Computed values

According to r²SCAN, an O atom (bonded to 1 In and 2 Ga; 2.74 Å from the defect) (the higher in coupling of 2 such) at an O vacancy (charge 0; the missing O was bonded to 1 In and 2 Ga; nearest metals Ga at 1.5 Å, Ga at 1.6 Å, In at 2.3 Å, In at 3.5 Å and Ga at 3.6 Å) in In-Ga-O in the amorphous phase (In:Ga at. ratio 1:1) (remark: such values missed their lab check; a learned potential made the glass; includes a lasting rearrangement of the glass) has a ¹⁷O QCC (C_Q) of 5.79 MHz and an electric field gradient asymmetry parameter of 0.48.

At the HSE06 on r2SCAN geometries level, an O atom (bonded to 3 In and 1 Zn; 3.56 Å from the defect) (the higher in coupling of 2 such) at an O vacancy (charge +2; the missing O was bonded to 3 In; nearest metals In at 2.4 Å, In at 2.6 Å, In at 2.9 Å, In at 2.9 Å and Zn at 3.2 Å) in amorphous mixed oxide of indium, gallium and zinc in the atomic proportions 10:1:1 (remark: such values missed their lab check; a learned potential made the glass) shows a ¹⁷O QCC (C_Q) of 3.81 MHz.

According to r²SCAN, an O atom (bonded to 3 Ga; 3.59 Å from the defect) at an O vacancy (charge 0; the missing O was bonded to 2 In and 1 Ga; nearest metals In at 2.2 Å, In at 2.3 Å, Ga at 2.9 Å, In at 3.0 Å and Zn at 3.4 Å) in amorphous mixed oxide of indium, gallium and zinc in the atomic proportions 2:3:1 (remark: such values missed their lab check; a learned potential made the glass; it may ionize in a larger cell) has a ¹⁷O QCC (C_Q) of 5.43 MHz and an electric field gradient asymmetry parameter of 0.32.

According to r2SCAN with semicore states, an O atom (bonded to 4 In at 2.10 to 2.39 Å) in amorphous In2O3 (defect-free, quenched sample 3) (remark: such values missed their lab check; a learned potential made the glass) has a ¹⁷O QCC (C_Q) of 2.76 MHz.